Calculated properties

compound & space group & method & abs. cross section per particle volume (small sphere in water, 400–700 nm) [μm²/μm³] & abs. cross section per particle volume (small sphere in water, 700–1350 nm) [μm²/μm³] \\
\hline
CuCoTiS4 & Imma & r2SCAN & 14 & 4.2 \\